First-principles data

formula	space group	theory	result
orthorhombic LuGaO3	Imma	PBEsol	Debye characteristic temperature from elastic data 371.6 K
tetragonal Pd3Bi	I4/mmm	r2SCAN	Debye characteristic temperature from elastic data 193.1 K
rhombohedral Ba2AgAl	R3m	r2SCAN	Debye characteristic temperature from elastic data 111.5 K
rhombohedral RbLaSe2	R-3m	PBEsol	Debye characteristic temperature from elastic data 209.5 K
monoclinic WP4	C2/c	PBEsol	Debye characteristic temperature from elastic data 521.0 K
monoclinic Al5Ga3N4As4	Cm	r2SCAN	Debye characteristic temperature from elastic data 422.8 K
hexagonal CsIrS2	P6_3/mmc	BEEF-vdW	Debye characteristic temperature from elastic data 272.9 K
orthorhombic W2Ru5Co	Amm2	r2SCAN	Debye characteristic temperature from elastic data 487.4 K
orthorhombic IrCu2Al4	Cmmm	BEEF-vdW	Debye characteristic temperature from elastic data 465.8 K
tetragonal Ni3Sb	I4/mmm	HSE06	Debye characteristic temperature from elastic data 302.1 K
monoclinic SrPbHgO2Cl2	Cm	PBEsol	Debye characteristic temperature from elastic data 183.4 K; harmonic average of the effective mass of holes over crystal directions 2.179 m_0
monoclinic AgGa2S3I	Cm	PBEsol	Debye characteristic temperature from elastic data 228.6 K